crystal, system, theory, remark, vertical +1 → 0 trap level referenced to the VBM of 4H-SiC [eV], reorganisation energy released in charge state 0 after vertical charge transition from +1 [eV], "1D configuration coordinate offset ΔQ, charge states +1/0 [amu^½ Å]"
an O vacancy near the interface of nitrided SiO2 on the polar faces of 4H-SiC, "2.0 Å into the amorphous SiO2 from interface 1, the Si face, (0001), of 4H-SiC against nitrided SiO2, at a site bonded to 2 Si", HSE06, one site in one model; the carrier is trapped on other atoms nearby; its rebonding leaves an atom further out short of a bond; this method missed its lab check; includes rebonding, 3.00, 0.76, 15.5